DFT results

- trigonal Ag1 Mn1 Se2 (P-3m1), (11-20)-oriented surface, 7.5 Å film: DFT-PBEsol magnetic moment 1.00 μB per atom
- monoclinic gadolinium disulfide (GdS2) (P21/c), (001)-oriented surface, 3.9 Å film: DFT-PBEsol magnetic moment 2.33 μB per atom
- Ca2FeReO6 (P21/c), (010) surface, 8.3 Å film: DFT-PBEsol (remark: doubtful) magnetic moment 0.30 μB per atom
- triclinic Co1 Fe7 Mn2 (P1): BEEF-vdW magnetic moment 1.92 μB per atom
- orthorhombic Fe2 Pt5 Rh2 (Fmmm): DFT-PBEsol magnetic moment 0.89 μB per atom
- perovskite YRuO3: DFT-HSE06 magnetic moment 0.20 μB per atom
- monoclinic Ba1 Ir1 O4 Pt1 S2 (C2): DFT (LDA) magnetic moment 0.15 μB per atom
- tetragonal Co5 Ir4 (I4/mmm), (100)-oriented surface, 7.7 Å film: DFT-r2SCAN magnetic moment 1.32 μB per atom
- monoclinic Ge2 O6 V1 (C2/c), (001)-oriented surface, 7.8 Å film: DFT-r2SCAN magnetic moment 0.11 μB per atom
- tetragonal Co6 Mo1 Pt6 Ti2 W1 (I-42m): DFT-r2SCAN magnetic moment 0.49 μB per atom
- Ta3TiMn8Al4 (Pm-3m): DFT-PBEsol magnetic moment 0.56 μB per atom
- Bi1 Br1 Mn1 Se2, (001)-oriented film, about 13 Å thick, with As for the outermost Bi: DFT-HSE06 magnetic moment 1.00 μB per atom
- monoclinic C1 Fe1 Ge2 Mn1 Sc2 (Cm), (010)-oriented surface, 9.2 Å film: DFT-r2SCAN magnetic moment 0.62 μB per atom
- monoclinic Gd2 Nb1 O8 Ta1 (P2): BEEF-vdW magnetic moment 1.17 μB per atom
- trigonal Co3 Rh1 Ru2 (P3m1), (11-20)-oriented surface, 3.9 Å film: DFT-PBEsol magnetic moment 0.97 μB per atom
- cubic Cu2 Ga1 Mn1 (Fm-3m), (110)-oriented surface, 6.2 Å film: DFT-PBEsol magnetic moment 0.96 μB per atom
- orthorhombic Mn2 O8 W1 Zr1 (Cmmm), (010)-oriented surface, 3.5 Å film: DFT-HSE06 (remark: not the ground state) magnetic moment 0.67 μB per atom
- rhombohedral Co2 Ni2 Pd3 (R3m), (11-20)-oriented surface, 3.9 Å film: DFT-r2SCAN magnetic moment 1.02 μB per atom
- hexagonal triiron aluminide (Fe3Al) (P63/mmc), (10-11)-oriented surface, 9.0 Å film: DFT-HSE06 magnetic moment 2.12 μB per atom
- tetragonal Al1 Mn3 V2 (P4/mmm), (110)-oriented surface, 8.1 Å film: r²SCAN+rVV10 (remark: doubtful) magnetic moment 0.85 μB per atom
- monoclinic Hf2 Se10 Ti2 V1 (C2/m), 2D form, 2 layers: r²SCAN+D3(BJ)-ATM magnetic moment 0.09 μB per atom
- tetragonal Co5 Ga2 Mn1 (I4/mmm), (100)-oriented surface, 10.0 Å film: GAM magnetic moment 1.30 μB per atom
- monoclinic Ge1 Mn1 Ni4 Si5 (Cm): DFT-r2SCAN magnetic moment 0.38 μB per atom
- rhombohedral Br6 Li2 Ru1 (R-3): DFT-HSE06 magnetic moment 0.22 μB per atom
- rhombohedral Er1 Li1 S2 (R-3m): MS-PBEl magnetic moment 0.75 μB per atom
- monoclinic Br4 Cl2 Re1 Tl2 (C2/m), (001)-oriented surface, 11.8 Å film: optB88-vdW (remark: not the ground state) magnetic moment 0.33 μB per atom
- InMnF3 (Ama2), (100) surface, 8.1 Å film: DFT-HSE06 (remark: not the ground state) magnetic moment 1.00 μB per atom
- monoclinic Se8 V3 W1 (Cm), 2D form, 1 layer: r²SCAN+rVV10 magnetic moment 0.24 μB per atom
- Al8 Fe1 Rh2, (001)-oriented film, about 11 Å thick (on the ordered crystal's own axes), with Si for the outermost Al: HISS magnetic moment 0.23 μB per atom
- MnPdNi3 (Cm): DFT-PBEsol (remark: doubtful) magnetic moment 0.50 μB per atom
- tetragonal F6 Mg1 Mn1 Rb2 (P4/mmm): DFT-r2SCAN (remark: not the ground state) magnetic moment 0.50 μB per atom
- CoCu2Al4 (R-3m), (11-20) surface, 6.9 Å film: DFT-r2SCAN magnetic moment 0.19 μB per atom